Simulation summary

Crystal	Theory	Remark	Complex binding energy for neutral pair from neutral constituents (positive = bound) [eV]
Sn on W's site beside an adatom of H in free-standing monolayer 2H-WSe2	HSE06	the same atoms are lower as another defect; not checked against measurements	1.74
Te_S–V_S complex with both defects in the same S plane of free-standing monolayer 2H-WS₂	rev-vdW-DF2	not checked against measurements	0.05